formula & symmetry & case & method & remark & result & experiment \\
\hline
AlN & F-43m & - & GW (G0W0 from r²SCAN) & - & calculated VBM–CBM gap 5.10 eV & band gap = 5.34 eV (zinc blende, indirect) \\
CsNa$_{2}$Au$_{3}$Bi$_{2}$ & #166 & - & LAK & doubtful: it relaxed to a cell whose proportions differ from the given one's by over 8% & E$_{f}$ -0.40 eV/atom & - \\
HgAl2SeTe3 & P1 & - & PBEsol & without LO-TO splitting & highest Γ-point phonon frequency 345 cm^-1 & - \\
SrCuIn$_{3}$ & #107 & - & PET-MAD-S 1.6 (machine-learned potential) & - & frequency of the lowest Γ-point optical mode (negative values denote imaginary frequencies) 63.20 cm^-1 & - \\
InAl$_{3}$N$_{4}$ & #160 & - & PBEsol & - & volume 11.6 Å3/atom & - \\
Sc$_{2}$HfInC & #123 & - & vdW-DF-cx & - & volume 18.2 Å3/atom & - \\
B$_{12}$AsP & #160 & - & GLLB-SC & - & hole conductivity effective mass (directional harmonic mean) 0.624 m_e & - \\
ScZr$_{4}$Zn & #65 & constrained to the ScZr$_{4}$Mg lattice & r2SCAN & - & density of states within about 0.2 eV of the Fermi energy 1.109 states/eV per atom & - \\
MgZn$_{4}$S$_{5}$ & #82 & constrained to the MgZn$_{4}$Se$_{5}$ lattice & B3PW91 & - & calculated VBM–CBM gap 3.15 eV & - \\
Ga2InAsSb2 & Imm2 & +4.5% uniaxial strain along [001] & vdW-DF-C09 & - & volume 29.7 Å3/atom & - \\
Fr2TlInCl6 & Fm-3m & - & r²SCAN+SOC & - & calculated VBM–CBM gap 2.86 eV & - \\
Ta$_{5}$Nb$_{3}$Pt$_{4}$ & #107 & - & r2SCAN & - & calculated VBM–CBM gap 0.00 eV & - \\
ZrCuSi & P-6m2 & - & rev-vdW-DF2 & - & volume 15.9 Å3/atom & - \\
Pt$_{2}$Rh$_{3}$Au$_{4}$ & #42 & - & SCAN & doubtful: it includes the strain energy of another functional's geometry & E$_{f}$ 0.15 eV/atom & - \\
TiTaWGa & #216 & - & PET-MAD-S 1.6 (machine-learned potential) & - & volume 16.1 Å3/atom & - \\
chalcopyrite BeSiAs$_{2}$ & #122 & - & r2SCAN & - & E$_{f}$ -0.30 eV/atom & - \\
TiZrSnS6 & Cm & - & HSE06+D3(BJ) & - & calculated VBM–CBM gap 1.05 eV & - \\
NbTa$_{3}$CN$_{3}$ & #156 & - & PBEsol & - & E$_{f}$ -1.08 eV/atom & - \\
Rb$_{2}$CdZnF$_{6}$ & #225 & - & PET-MAD-S 1.6 (machine-learned potential) & - & polycrystalline shear modulus in the Voigt-Reuss-Hill approximation 31.66 GPa; Young's modulus E in the Hill approximation 82.89 GPa; C$_{11}$ 125.8 GPa; C$_{12}$ 45.72 GPa; C$_{44}$ 27.03 GPa; Poisson's ratio (Voigt–Reuss–Hill average) 0.309 & - \\
Au2Ag8InSn & Cm & - & PET-OMat-S (machine-learned potential) & - & S-wave velocity of the polycrystalline material 1.345 km/s; elastic Debye temperature θ$_{D}$ 169.8 K & - \\
tetragonal ZrOS & P4/nmm & - & MN15 & - & calculated lowest direct band-gap energy E$_{dir}$ 3.302 eV & - \\
W$_{2}$SnS$_{3}$Se$_{3}$ & #8 & under biaxial strain of -0.8% in the (001) plane & r²SCAN+D3(BJ) & - & longest S–neighbour distance in the first coordination sphere 2.639 angstrom; out-of-plane strain ε$_{⊥}$ for the (001) orientation 0.503 % & - \\
Ni$_{5}$Sn & #65 & - & HSE06 & - & density of states within about 0.2 eV of the Fermi energy 0.709 states/eV per atom & - \\
In$_{3}$Ga$_{4}$P$_{6}$As & #160 & - & HSE06 & - & cell parameter a 4.017 angstrom; c-axis length 69.14 angstrom; density 4.559 g/cm³; average distance from each atom to its closest neighbor 2.417 angstrom; d$_{min}$(As–first shell) 2.462 angstrom; longest As–neighbour distance in the first coordination sphere 2.633 angstrom & - \\